Computed values

We ran DFT (PBEsol) on SrCu$_{5}$ [F-43m] and found that its B$_{0}$ is 94 GPa.